{"compound": "an isolated pair of neutral Be and Pt atoms", "system": "lowest electronic state found, relative to the separate atoms", "method": "scalar-relativistic CCSD(T)", "remark": "not checked against measurements; lacks spin-orbit coupling, which matters here", "interaction potential at an internuclear distance of 1.3 Å [eV]": 5.103, "interaction potential at an internuclear distance of 1.4 Å [eV]": 1.372, "interaction potential at an internuclear distance of 1.5 Å [eV]": -0.939, "interaction potential at an internuclear distance of 1.6 Å [eV]": -2.311}
{"compound": "Li + Ti system (two neutral atoms in free space)", "system": "lowest electronic state found, relative to the separated-atom limit", "method": "scalar-relativistic CCSD(T)", "remark": "not checked against measurements", "interaction potential at an internuclear distance of 0.7 Å [eV]": 73.30, "interaction potential at an internuclear distance of 0.8 Å [eV]": 47.25, "interaction potential at an internuclear distance of 0.9 Å [eV]": 30.17, "interaction potential at an internuclear distance of 1 Å [eV]": 19.26, "interaction potential at an internuclear distance of 1.1 Å [eV]": 12.49, "interaction potential at an internuclear distance of 1.2 Å [eV]": 8.363}
{"compound": "Pd + La system (two neutral atoms in free space)", "system": "lowest electronic state found, relative to the separated-atom limit", "method": "scalar-relativistic r2SCAN", "remark": "not checked against measurements; r2SCAN's free La atom has a configuration that isn't the lowest in CCSD(T)", "interaction potential at an internuclear distance of 1.1 Å [eV]": 158.9, "interaction potential at an internuclear distance of 1.2 Å [eV]": 96.93, "interaction potential at an internuclear distance of 1.3 Å [eV]": 58.98, "interaction potential at an internuclear distance of 1.4 Å [eV]": 35.37, "interaction potential at an internuclear distance of 1.5 Å [eV]": 20.46, "interaction potential at an internuclear distance of 1.6 Å [eV]": 10.98}
{"compound": "Fe + Pt system (two neutral atoms in free space)", "system": "lowest electronic state found, relative to the separated-atom limit", "method": "scalar-relativistic LDA", "remark": "not checked against measurements; lacks spin-orbit coupling, which matters here", "interaction potential at an internuclear distance of 1.6 Å [eV]": 2.270, "interaction potential at an internuclear distance of 1.8 Å [eV]": -3.083, "interaction potential at an internuclear distance of 2 Å [eV]": -4.801}
{"compound": "Ba + La system (two neutral atoms in free space)", "system": "lowest electronic state found, relative to the separated-atom limit", "method": "scalar-relativistic ωB97M-V", "remark": "not checked against measurements", "interaction potential at an internuclear distance of 2.4 Å [eV]": 1.322, "interaction potential at an internuclear distance of 2.6 Å [eV]": 0.189, "interaction potential at an internuclear distance of 2.8 Å [eV]": -0.160}
{"compound": "Kr + Sn system (two neutral atoms in free space)", "system": "lowest electronic state found, relative to the separated-atom limit", "method": "scalar-relativistic PBE0", "remark": "not checked against measurements", "interaction potential at an internuclear distance of 0.7 Å [eV]": 908.1, "interaction potential at an internuclear distance of 0.8 Å [eV]": 554.7, "interaction potential at an internuclear distance of 0.9 Å [eV]": 342.5, "interaction potential at an internuclear distance of 1 Å [eV]": 218.6, "interaction potential at an internuclear distance of 1.1 Å [eV]": 144.4, "interaction potential at an internuclear distance of 1.2 Å [eV]": 98.02}
{"compound": "Mn + Bi system (two neutral atoms in free space)", "system": "lowest electronic state found, relative to the separated-atom limit", "method": "scalar-relativistic r2SCAN", "remark": "not checked against measurements", "interaction potential at an internuclear distance of 0.35 Å [eV]": 7510.5, "interaction potential at an internuclear distance of 0.4 Å [eV]": 5136.3, "interaction potential at an internuclear distance of 0.45 Å [eV]": 3640.0, "interaction potential at an internuclear distance of 0.5 Å [eV]": 2643.9, "interaction potential at an internuclear distance of 0.6 Å [eV]": 1434.7, "interaction potential at an internuclear distance of 0.7 Å [eV]": 810.7}
{"compound": "P + S system (two neutral atoms in free space)", "system": "lowest electronic state found, relative to the separated-atom limit", "method": "scalar-relativistic LDA", "remark": "not checked against measurements", "interaction potential at an internuclear distance of 1.5 Å [eV]": -0.701, "interaction potential at an internuclear distance of 1.6 Å [eV]": -3.421, "interaction potential at an internuclear distance of 1.8 Å [eV]": -5.599}
{"compound": "Na + Cu system (two neutral atoms in free space)", "system": "lowest electronic state found, relative to the separated-atom limit", "method": "scalar-relativistic r2SCAN", "remark": "not checked against measurements", "interaction potential at an internuclear distance of 0.15 Å [eV]": 10723.9, "interaction potential at an internuclear distance of 0.2 Å [eV]": 6121.9, "interaction potential at an internuclear distance of 0.25 Å [eV]": 3894.9, "interaction potential at an internuclear distance of 0.3 Å [eV]": 2577.5, "interaction potential at an internuclear distance of 0.35 Å [eV]": 1730.5, "interaction potential at an internuclear distance of 0.4 Å [eV]": 1197.3}
{"compound": "Si + Sr system (two neutral atoms in free space)", "system": "lowest electronic state found, relative to the separated-atom limit", "method": "scalar-relativistic Hartree-Fock", "remark": "not checked against measurements", "interaction potential at an internuclear distance of 0.2 Å [eV]": 9982.4, "interaction potential at an internuclear distance of 0.25 Å [eV]": 6165.4, "interaction potential at an internuclear distance of 0.3 Å [eV]": 4014.5, "interaction potential at an internuclear distance of 0.35 Å [eV]": 2755.5, "interaction potential at an internuclear distance of 0.4 Å [eV]": 1982.2, "interaction potential at an internuclear distance of 0.45 Å [eV]": 1473.2}
{"compound": "Pd + Bi system (two neutral atoms in free space)", "system": "lowest electronic state found, relative to the separated-atom limit", "method": "scalar-relativistic Hartree-Fock", "remark": "not checked against measurements", "interaction potential at an internuclear distance of 0.4 Å [eV]": 8460.7, "interaction potential at an internuclear distance of 0.45 Å [eV]": 5921.9, "interaction potential at an internuclear distance of 0.5 Å [eV]": 4287.7, "interaction potential at an internuclear distance of 0.6 Å [eV]": 2412.5, "interaction potential at an internuclear distance of 0.7 Å [eV]": 1404.2, "interaction potential at an internuclear distance of 0.8 Å [eV]": 837.2}
{"compound": "an isolated pair of neutral C and W atoms", "system": "lowest electronic state found, relative to the separate atoms", "method": "scalar-relativistic Hartree-Fock", "remark": "not checked against measurements", "interaction potential at an internuclear distance of 0.5 Å [eV]": 679.1, "interaction potential at an internuclear distance of 0.6 Å [eV]": 379.0, "interaction potential at an internuclear distance of 0.7 Å [eV]": 217.8}
{"compound": "Be + Sb system (two neutral atoms in free space)", "system": "lowest electronic state found, relative to the separated-atom limit", "method": "scalar-relativistic ωB97M-V", "remark": "not checked against measurements", "interaction potential at an internuclear distance of 0.4 Å [eV]": 833.0, "interaction potential at an internuclear distance of 0.45 Å [eV]": 619.7, "interaction potential at an internuclear distance of 0.5 Å [eV]": 472.7, "interaction potential at an internuclear distance of 0.6 Å [eV]": 280.6, "interaction potential at an internuclear distance of 0.7 Å [eV]": 168.9, "interaction potential at an internuclear distance of 0.8 Å [eV]": 104.4}
{"compound": "an isolated pair of neutral As and Cd atoms", "system": "lowest electronic state found, relative to the separate atoms", "method": "scalar-relativistic MP2", "remark": "not checked against measurements", "interaction potential at an internuclear distance of 1.4 Å [eV]": 29.06, "interaction potential at an internuclear distance of 1.5 Å [eV]": 18.90, "interaction potential at an internuclear distance of 1.6 Å [eV]": 12.31, "interaction potential at an internuclear distance of 1.8 Å [eV]": 5.193, "interaction potential at an internuclear distance of 2 Å [eV]": 2.250, "interaction potential at an internuclear distance of 2.2 Å [eV]": 0.917}
{"compound": "B + Kr system (two neutral atoms in free space)", "system": "lowest electronic state found, relative to the separated-atom limit", "method": "scalar-relativistic CCSD(T)", "remark": "not checked against measurements", "interaction potential at an internuclear distance of 0.4 Å [eV]": 788.9, "interaction potential at an internuclear distance of 0.45 Å [eV]": 572.8, "interaction potential at an internuclear distance of 0.5 Å [eV]": 425.5, "interaction potential at an internuclear distance of 0.6 Å [eV]": 251.3, "interaction potential at an internuclear distance of 0.7 Å [eV]": 159.8, "interaction potential at an internuclear distance of 0.8 Å [eV]": 104.9}
{"compound": "Ar + Hf system (two neutral atoms in free space)", "system": "lowest electronic state found, relative to the separated-atom limit", "method": "scalar-relativistic CCSD(T)", "remark": "not checked against measurements; lacks spin-orbit coupling, which matters here", "interaction potential at an internuclear distance of 1.6 Å [eV]": 14.76, "interaction potential at an internuclear distance of 1.8 Å [eV]": 7.089, "interaction potential at an internuclear distance of 2 Å [eV]": 3.426, "interaction potential at an internuclear distance of 2.2 Å [eV]": 1.718, "interaction potential at an internuclear distance of 2.4 Å [eV]": 0.941, "interaction potential at an internuclear distance of 2.6 Å [eV]": 0.549}